{"formula": "(1̄11)-oriented monoclinic HfO₂ after surface hydroxylation (2.3 × 10¹⁴ terminal and 2.3 × 10¹⁴ bridging OH groups/cm²)", "case": "surface Hf atom (bonded to 6 O, and to N of the adsorbate; 1.8 Å below the adsorbate-free surface's top heavy atom; one of 2 alike) beside the adsorbed product of the step O-H* + Sn(NMe2)4 → O-Sn(NMe2)3* + HNMe2, surface coverage 0.76 nm⁻²", "xc": "r2SCAN ΔSCF on r2SCAN+rVV10 geometries", "remark": "its lab check passed, but had no case like this; the product may have lower forms; less sure for a transition metal in a compound", "initial-state contribution to the Hf 4f7/2 core-level shift relative to the substrate peak [eV]": 0.07}